First-principles data

Compound; Method; Remark; Result
(10-10) face of ruthenium with one cobalt atom incorporated substitutionally in its first atomic layer; rev-vdW-DF2; "this method missed its lab check on pure metals; its moment differs between functionals, so its structure may too; reference state: its moment differs between functionals, so its structure may too; reference state: a lower magnetic state may have been missed"; solute segregation energy (zero at the corresponding site 4.6 Å deep, negative where this site is more stable) -0.44 eV
Nb in place of one Al atom 2.9 Å below the Al-terminated NiAl(100) surface; RPBE on rescaled rev-vdW-DF2 geometries; the same calculation in rev-vdW-DF2 missed its lab check on pure metals; solute segregation energy (zero at the corresponding site 5.7 Å deep, negative where this site is more stable) -0.20 eV